## a-Ga-Zn-O (cation ratio Ga:Zn = 2:1), O atom (bonded to 1 Ga and 2 Zn; 2.66 Å from the defect) at an O vacancy holding one H (charge +1; as H on metal; the missing O was bonded to 2 Ga and 1 Zn; nearest metals Ga at 1.6 Å, Zn at 2.4 Å, Ga at 2.4 Å, Ga at 3.1 Å and Ga at 3.1 Å)
r2SCAN meta-GGA results
remark: not checked against measurements; a learned potential made the glass; without the cell's charged background, about 0.2 eV higher per unit of positive charge; with the core hole its sign may differ
O 1s binding energy shift in the initial-state approximation, relative to the O mean in the pristine film: -1.18 eV
defect-induced initial-state shift in the O 1s binding energy of the same atom: 0.20 eV

## a-In-Ga-O (cation ratio In:Ga = 1:5), In atom (bonded to 5 O and 1 H; to 6 O without the defect; 2.16 Å from the defect) at an O vacancy holding one H (charge +1; as H on metal; the missing O was bonded to 1 In and 2 Ga; nearest metals Ga at 1.9 Å, Ga at 2.1 Å, In at 2.2 Å, Ga at 3.6 Å and Ga at 3.6 Å)
HSE06 on r2SCAN geometries results
remark: such values missed their lab check, which had only other elements; a learned potential made the glass; the sign means little, as η is near 1
¹¹⁵In NQCC (C_Q): -145 MHz

## the aqueous cleavage of the Si-N bond of SiF2-NH in the ring SiF2NH(SiH2NH) (a cluster model of silicon nitride) by HF, 3 further explicit waters, etchant at 1 mol/L, a second alternative to the lowest path found, associative path
ωB97M-V/SMD//B3LYP-D4 results
remark: this method missed its lab check; ωB97M-V's Si-N barriers are far below those from measured etch rates
ΔG‡(25 °C, largest rise from reactants or any earlier minimum): 68.7 kJ mol⁻¹

## the reaction NbF5* + H* → NbF4* + HF* on Si-terminated NbSi2(10-12) precovered with 9.8 H per nm², 1.53 nm² cell
harmonic transition-state theory on optB88-vdW//rev-vdW-DF2 results
remark: the same calculation in rev-vdW-DF2 missed its lab check on clean surfaces' barriers; it may split as it lands; the surface itself rearranges; the layer rearranges into a higher form than its reference, and a lower one may exist; the barrier may be too low, as DFT didn't follow the whole path; DFT didn't follow the whole path; may be too fast, as any rise to the separated fragments isn't counted
log10 of the forward rate constant in s⁻¹ at 200 °C, per site at unit coverages: -6.1
log10 of the forward rate constant in s⁻¹ at 300 °C, per site at unit coverages: -2.7
log10 of the forward rate constant in s⁻¹ at 400 °C, per site at unit coverages: -0.3

## a-Ga-Zn-O (cation ratio Ga:Zn = 5:1), O atom (bonded to 3 Ga at 1.85 to 1.89 Å) (the lower in coupling of 2 such), no defects, quench #7
r2SCAN with semicore states results
remark: such values missed their lab check; a learned potential made the glass
¹⁷O quadrupolar coupling constant C_Q: 5.02 MHz

## t-ZrO2, Co_{Zr} defect
r2SCAN meta-GGA results
remark: a lower state may be missing; this charge state isn't settled
Co site-projected magnetic moment inside the PAW augmentation sphere, defect charge -4: 1.50 μB

## GaN, Be_{Ga}–V_{N} complex, most stable configuration of each charge state
HSE06 hybrid DFT results
remark: not checked against measurements
shift of the defect formation energy on -1.5% hydrostatic volume change, q = +2, Fermi level pinned at the valence band maximum: 53 meV
shift of the defect formation energy on +1.5% hydrostatic volume change, q = +2, Fermi level pinned at the valence band maximum: -62 meV
strain-induced shift in formation energy under -2% in-plane biaxial strain on (001), q = +2, E_F = E_VBM: 251 meV
strain-induced shift in formation energy under +2% in-plane biaxial strain on (001), q = +2, E_F = E_VBM: -76 meV
formation energy at -1% strain under [100] uniaxial stress relative to the unstrained crystal, charge state +2, energetically most favourable orientation, Fermi level at the valence band maximum: 94 meV
formation energy at +1% strain under [100] uniaxial stress relative to the unstrained crystal, charge state +2, energetically most favourable orientation, Fermi level at the valence band maximum: 2 meV

## a-Na2Si2O5, one H2 molecule, at one cell's bottleneck, in a ring of 2 Na, 5 Si and 7 O atoms, centred 1.1 Å from the nearest atom of the undisturbed glass, closest contact H to O 2.15 Å
PBE0-D3(BJ) on r2SCAN+rVV10 geometries results
remark: not checked against measurements; a learned potential made the glass; bonds of the glass change; one of the path's saddles is unconfirmed, so the barrier may be too low
bottleneck energy of the easiest permeation path through the glass, relative to the permeant in vacuum: 0.38 eV
E_TS − E_min for diffusion (TS: highest point of the easiest path through the glass, min: lowest-energy site): 0.56 eV

## a-In-Zn-O (cation ratio In:Zn = 1:2), Zn atom (bonded to 4 O; 2.03 Å from the defect) at an O vacancy (charge +2; the missing O was bonded to 5 Zn; nearest metals Zn at 2.0 Å, Zn at 2.1 Å, Zn at 2.1 Å, Zn at 2.5 Å and Zn at 2.5 Å)
LAK on r2SCAN geometries results
remark: such values missed their lab check; a learned potential made the glass; includes a lasting rearrangement of the glass
⁶⁷Zn C_Q: -20.7 MHz

## h-BN (P63/mmc), B on N's site next to Si on B's site, at the measured lattice, charge +1, atom: Si with 3 N at 1.70 to 1.92 Å and 1 B at 1.85 Å, part of the defect
r2SCAN ΔSCF results
remark: such values missed their lab check; the frozen core may make Si's shifts 10 to 20% too large
Si 2p core-level binding energy shift relative to substitutional Si on the B site in charge state +1: -0.91 eV
initial-state contribution to the Si 2p core-level shift relative to substitutional Si on the B site in charge state +1: -0.61 eV
final-state screening term in ΔE_B(Si 2p) relative to Si_B(q = +1): -0.30 eV

## interstitial hydrogen in amorphous indium–gallium–tin–zinc oxide, In:Ga:Sn:Zn = 2:1:1:2, structure 5, 145 atoms per cell, E_F = E_C, μ = ½E(H2)
DD-PBE0 results
remark: a learned potential made the glass; not checked against measurements
lowest defect formation energy over all sites, charge state +1: -1.05 eV
lowest formation energy over sites at charge -1, considering only hydride configurations at -1: 0.53 eV
formation energy of a hydroxyl with two nearby trapped electrons at the most stable site in charge state -1: -0.56 eV

## single Fe atom adsorbed at the B step edge (triangular microfacet) of Au(111)
transition-state theory on PBEsol with r2SCAN+rVV10's prefactor results
remark: the same calculation in r2SCAN+rVV10 missed its lab check on barriers
hop frequency per pathway on the terrace at 25 °C: 1.3e+11 s⁻¹

## gaseous TeI3, name: tellurium triiodide
G0W0@ωB97X-D3(BJ)//ωB97X-D3(BJ) results
remark: not checked against measurements
binding energy of the occupied level numbered 1 from the HOMO, degenerate sets counted once: 8.1 eV
binding energy of the occupied level numbered 2 from the HOMO, degenerate sets counted once: 9.1 eV
binding energy of the occupied level numbered 3 from the HOMO, degenerate sets counted once: 9.4 eV
binding energy of the occupied level numbered 4 from the HOMO, degenerate sets counted once: 9.6 eV
binding energy of the occupied level numbered 5 from the HOMO, degenerate sets counted once: 9.9 eV
binding energy of the occupied level numbered 6 from the HOMO, degenerate sets counted once: 10.0 eV

## amorphous HfO2 with 6.7 OH per nm², surface O atom (bonded to Hf, and to Zr of the adsorbate; level with the adsorbate-free surface's top heavy atom) beside the adsorbed product of the step O-H* + ZrCp(NMe2)3 → O-Zr(C5H5)(NMe2)2* + HNMe2, coverage 0.84 per nm²
r2SCAN ΔSCF on r2SCAN+rVV10 geometries results
remark: its lab check passed, but had no case like this; one small patch, and a learned potential made the glass; the product may have lower forms
O 1s core-level binding energy (CLBE, from the surface's pre-adsorption vacuum level, aligned to one measured peak): 534.33 eV
O 1s core-level shift with respect to the substrate line: -0.02 eV
initial-state contribution to the substrate-referenced oxygen 1s binding-energy shift: -0.06 eV
O 1s final-state shift vs. the substrate line: 0.04 eV

## InP, Cd_{In}–V_{P} complex, most stable configuration of each charge state
HSE06 hybrid DFT results
Ω_rel at q = 0: -9.9 Å^3
lower bound over defect orientations of the formation energy change per unit tensile biaxial strain in the (001) plane, defect charge 0: 19 meV/%
(dE_f/dε_∥)_max over orientations, (001) biaxial strain, tension positive, q = 0: 81 meV/%
strain derivative of the defect formation energy for uniaxial stress along [110] (tensile strain positive), charge state 0, minimum over defect orientations: 3 meV/%
rate of change of the formation energy with uniaxial-stress tensile strain along [110], q = 0, highest value over orientations: 77 meV/%

## Si2H6* dissociation to SiH3SiH2* + H* on the Ru/Si termination of CsCl-type RuSi(110), O-precovered at 13.4 nm⁻², surface cell area 0.97 nm²
rev-vdW-DF2 results
remark: this method missed its lab check on clean surfaces' barriers; the layer has a lower arrangement that the search missed; the saddle has no imaginary mode on a rigid slab; the surface itself rearranges; may include a further rebuilding of the surface; any barrier to entering the layer is left out; DFT didn't follow the whole path
transition-state energy referenced to the vapor-phase reactant: -0.09 eV